At the DFT (r2SCAN) level, In on Si's site next to interstitial C in diamond cubic Si (Fd-3m) (charge -1, Cs symmetry, atom: the defect's C, with 3 Si as neighbours) shows an ωE (stiffest axis, all other atoms clamped) of 1014 cm-1, a ν̃_E (intermediate-stiffness axis, all other atoms fixed) of 702 cm-1 and an Einstein wavenumber along the softest principal axis (all other atoms fixed) of 198 cm-1.